Relaxed structures from a DFT study of these cases:
- RuO4 adsorbed on GaN(0001), with OH on three in four of the top Ga atoms and H2O on the rest
- the reaction O-H* + RuO4 → O-RuO3(OH)* on GaN(0001), with OH on three in four of the top Ga atoms and H2O on the rest

They can include metastable forms and reference structures, such as a clean host or a free molecule. Learned potentials proposed many of the starting structures, and made any amorphous part.

A slab (Ga48H24N48O16Ru), relaxed in r2SCAN+rVV10 with the first 57 atoms held:
137
Lattice="11.0056 0 0 -5.5028 9.5311 0 0 0 30" pbc="T T F"
H 1.828 0.011 6
H -0.904 1.588 6.001
H 1.827 3.166 6.001
H 7.331 3.188 6
H 4.599 4.765 6.001
H 7.33 6.343 6
H 1.828 6.365 6.001
H -0.904 7.942 6.001
H 1.828 9.52 6.001
N 7.339 0.003 7.021
N 4.586 1.588 6.954
N 10.085 1.588 7.021
N 1.836 3.18 7.021
N 7.339 3.174 7.02
N -0.917 4.766 6.954
N 4.582 4.765 7.021
N -3.667 6.357 7.02
N 1.836 6.351 7.021
N -0.921 7.942 7.021
N 4.586 7.942 6.954
N -3.667 9.528 7.02
Ga 3.708 0.068 7.604
Ga 0.917 1.588 7.64
Ga 6.341 1.589 7.604
Ga 3.708 3.109 7.604
Ga -1.795 3.245 7.604
Ga 0.839 4.766 7.604
Ga 6.42 4.765 7.64
Ga -1.795 6.286 7.604
Ga 3.708 6.422 7.604
Ga 0.917 7.942 7.64
Ga 6.342 7.943 7.604
Ga 3.708 9.463 7.604
N 3.668 0 9.56
N 9.171 0 9.56
N 0.917 1.588 9.56
N 6.42 1.588 9.56
N -1.834 3.177 9.56
N 3.668 3.177 9.56
N 0.917 4.766 9.56
N 6.42 4.766 9.56
N -1.834 6.354 9.56
N 3.668 6.354 9.56
N -4.586 7.943 9.56
N 0.917 7.943 9.56
Ga 1.834 0 10.198
Ga 7.337 0 10.198
Ga -0.917 1.588 10.198
Ga 4.586 1.588 10.198
Ga 1.834 3.177 10.198
Ga 7.337 3.177 10.198
Ga -0.917 4.766 10.198
Ga 4.586 4.766 10.198
Ga -3.668 6.354 10.198
Ga 1.834 6.354 10.198
Ga -0.917 7.943 10.198
Ga 4.586 7.943 10.198
N -0.911 1.598 12.132
N 1.838 3.174 12.143
N 7.335 3.167 12.142
N -0.917 4.779 12.133
N 7.332 6.341 12.136
N 1.832 6.351 12.134
N 4.582 7.949 12.133
N -0.915 7.952 12.148
N -3.659 9.527 12.136
N 1.824 9.529 12.141
N 4.584 1.593 12.164
N 4.59 4.76 12.151
Ga 3.669 0.004 12.818
Ga 9.164 0.013 12.758
Ga 0.926 1.58 12.778
Ga 6.419 1.583 12.815
Ga -1.831 3.195 12.772
Ga 3.663 3.177 12.814
Ga 0.912 4.763 12.791
Ga 6.429 4.751 12.798
Ga -1.838 6.362 12.79
Ga 3.665 6.358 12.766
Ga -4.583 7.939 12.765
Ga 0.92 7.933 12.8
N 9.169 0.026 14.698
N 0.925 1.566 14.707
N -1.819 3.202 14.701
N 6.437 4.728 14.747
N 0.91 4.757 14.722
N -1.854 6.37 14.726
N 3.677 6.37 14.707
N 0.932 7.916 14.735
N 6.413 7.932 14.694
N 3.66 0.009 14.785
N 6.423 1.569 14.777
N 3.658 3.194 14.796
Ga -0.907 1.608 15.263
Ga 4.601 4.788 15.316
Ga 4.587 7.962 15.264
Ga 4.583 1.59 15.415
Ga 7.373 3.15 15.405
Ga 1.799 3.17 15.393
Ga -0.914 4.791 15.39
Ga 1.847 6.324 15.389
Ga 7.328 6.348 15.361
Ga -0.909 7.933 15.379
Ga -3.69 9.51 15.396
Ga 1.843 9.5 15.391
O 4.742 1.737 17.241
O -0.898 1.785 17.185
O 1.472 2.782 17.158
O 7.85 3.095 17.183
O -0.796 5.041 17.201
O 4.817 5.109 17.193
O 2.208 6.002 17.162
O 7.025 6.3 17.187
O -0.739 8.01 17.199
O 4.51 8.183 17.187
O -4.044 9.169 17.178
O 2.202 9.286 17.188
H -0.037 2.28 17.403
H 9.277 2.322 17.403
H 5.685 5.677 17.354
H 3.617 8.661 17.379
H 5.307 8.723 17.447
H 3.997 5.525 17.546
H -3.905 7.208 17.531
H -1.633 4.811 17.627
H 1.412 5.733 17.641
H -0.838 7.116 17.567
H 1.479 8.826 17.636
H 1.979 0.144 17.822
H 7.172 2.847 17.831
H 1.938 3.322 17.809
H -1.393 9.262 18.087
O 3.725 0.211 18.87
O 3.544 3.385 18.868
Ru 4.47 1.977 19.091
O 6.113 2.326 19.34
O 4.009 1.611 20.681
